Calculated properties

DFT (PBEsol) predicts that a Ta-on-Nb substitution (Ta_Nb) (next to 1 As and 5 P) in Nb2AsP in Pc (1-in-16 replacement) has a lattice constant a of 4.780 Å, a lattice constant b of 9.551 Å, a lattice constant c of 6.207 Å, a mean distance from the doped site to its 6 nearest neighbours of 2.557 Å and a change in volume per atom of -0.053 %.
HSE06 hybrid DFT gives a N-on-O substitution (N_O) (next to 2 Ca and 2 Sn) in Ca3Sn2O7 in Cmc2_1 (1-in-14 replacement) a lattice constant a of 19.73 Å, a lattice constant b of 5.587 Å, a lattice constant c of 5.751 Å, a mean distance from the doped site to its 4 nearest neighbours of 2.311 Å and a change in volume per atom of 1.105 %.
r2SCAN meta-GGA predicts that a Mn-on-Pd substitution (Mn_Pd) (11-fold site) in palladium silicide (Pd2Si) in P31m (1-in-18 replacement) has a lattice constant a of 6.480 Å, a lattice constant c of 3.500 Å, a mean distance from the doped site to its 11 nearest neighbours of 2.784 Å and a change in volume per atom of 0.373 %.
r2SCAN meta-GGA predicts that V3N2 in R-3c has a lattice constant a of 4.859 Å and a lattice constant c of 14.26 Å.
HSE06 hybrid DFT predicts that In4Al4P3As5 in Cm has a lattice constant a of 13.60 Å, a lattice constant b of 4.100 Å and a lattice constant c of 14.26 Å.
DFT (PBEsol) predicts that Gd5V2O12 in C2 has a lattice constant a of 12.20 Å, a lattice constant b of 5.763 Å and a lattice constant c of 7.347 Å.
r2SCAN meta-GGA gives a Fe-on-Ni substitution (Fe_Ni) (next to 6 Au and 6 Ni) in Ni7Au2 in P-31m (1-in-21 replacement) a lattice constant a of 4.549 Å, a lattice constant c of 6.219 Å, a mean distance from the doped site to its 12 nearest neighbours of 2.623 Å and a change in volume per atom of 0.633 %.
r2SCAN meta-GGA predicts that Pd2Sb in Cc has a lattice constant a of 3.445 Å, a lattice constant b of 17.57 Å and a lattice constant c of 6.973 Å.
r²SCAN+D3(BJ) gives a P-on-S substitution (P_S) (site 4 of 8) in ZrSn3S8 in P3m1 (1-in-24 replacement) a lattice constant a of 3.679 Å, a lattice constant c of 23.55 Å, a mean distance from the doped site to its 3 nearest neighbours of 2.568 Å and a change in volume per atom of -0.035 %.
HSE06 hybrid DFT gives Ca3STe2 in P-3m1 a lattice constant a of 4.342 Å, a lattice constant c of 10.72 Å, a density of 3.867 g/cm³, a mean distance to the nearest neighbour of 3.048 Å and a shortest distance between two atoms of 2.952 Å.
r2SCAN meta-GGA predicts that Nb substituting for Ti in Ti2RhPtGa2 in P-6m2 (16.7% Nb) has a lattice constant a of 4.398 Å, a lattice constant c of 5.357 Å, a mean distance from the doped site to its 14 nearest neighbours of 2.845 Å and a change in volume per atom of 0.665 %.
rVV10 gives SbSeCl in P2_1/m a lattice constant a of 6.046 Å, a lattice constant b of 4.073 Å, a lattice constant c of 7.049 Å, a density of 4.519 g/cm³, a mean distance to the nearest neighbour of 2.815 Å and a β of the conventional cell of 90.27 °.
r2SCAN meta-GGA predicts that a P-on-Te substitution (P_Te) in CuSbTe in P2_13 (1-in-8 replacement) has a lattice constant a of 6.493 Å, a mean distance from the doped site to its 4 nearest neighbours of 2.479 Å and a change in volume per atom of -2.538 %.
r2SCAN meta-GGA predicts that Mg3Cd3S5Te in Cm has a lattice constant a of 15.42 Å, a lattice constant b of 4.189 Å and a lattice constant c of 9.845 Å.
r²SCAN+rVV10 predicts that a Mo-on-W substitution (Mo_W) (site 1 of 3) in NbW3Se6Te2 in Pm (1-in-6 replacement) has a lattice constant a of 5.886 Å, a lattice constant b of 3.404 Å, a lattice constant c of 13.36 Å, a mean distance from the doped site to its 6 nearest neighbours of 2.578 Å and a change in volume per atom of 0.035 %.
r2SCAN meta-GGA gives an As-on-Sn substitution (As_Sn) in K2NbSnO6 in Fm-3m (1-in-4 replacement) a lattice constant a of 8.014 Å, a mean distance from the doped site to its 6 nearest neighbours of 1.871 Å and a change in volume per atom of -2.542 %.
r2SCAN meta-GGA predicts that V3Mo2Pd in P4/mmm has a lattice constant a of 3.078 Å and a lattice constant c of 9.080 Å.
r2SCAN meta-GGA predicts that a S-on-As substitution (S_As) in CuAl3As2Se2 in P-4m2 (1-in-8 replacement) has a lattice constant a of 3.974 Å, a lattice constant c of 11.18 Å, a mean distance from the doped site to its 4 nearest neighbours of 2.438 Å and a change in volume per atom of -0.742 %.
HSE06 hybrid DFT gives GaPbIO6 in P312 a lattice constant a of 5.148 Å, a lattice constant c of 5.466 Å, a density of 6.617 g/cm³, a mean distance to the nearest neighbour of 1.967 Å and a shortest distance between two atoms of 1.878 Å.
r2SCAN meta-GGA gives a C-on-N substitution (C_N) in Al2NP in Pmc2_1 (1-in-16 replacement) a lattice constant a of 3.433 Å, a lattice constant b of 6.106 Å, a lattice constant c of 5.646 Å, a mean distance from the doped site to its 4 nearest neighbours of 1.948 Å and a change in volume per atom of 0.314 %.
r2SCAN meta-GGA gives Si substituting for Ga (site 3 of 4) in Ga7AlSb8 in Amm2 (1 in 14) a lattice constant a of 8.771 Å, a lattice constant b of 8.765 Å, a lattice constant c of 12.15 Å, a mean distance from the doped site to its 4 nearest neighbours of 2.642 Å and a change in volume per atom of 0.916 %.
r2SCAN meta-GGA gives Sr3CaHf4O12 in Pm a lattice constant a of 5.718 Å, a lattice constant b of 8.121 Å and a lattice constant c of 5.782 Å.
r2SCAN meta-GGA gives an In-on-Ga substitution (In_Ga) in La2Cu2Ga in P4/mbm (1-in-6 replacement) a lattice constant a of 7.646 Å, a lattice constant c of 3.959 Å, a mean distance from the doped site to its 12 nearest neighbours of 3.345 Å and a change in volume per atom of 0.961 %.
r2SCAN meta-GGA predicts that a Hf-on-Ti substitution (Hf_Ti) in TiNi2Sn in Fm-3m (1-in-8 replacement) has a lattice constant a of 6.088 Å, a mean distance from the doped site to its 8 nearest neighbours of 2.680 Å and a change in volume per atom of 1.067 %.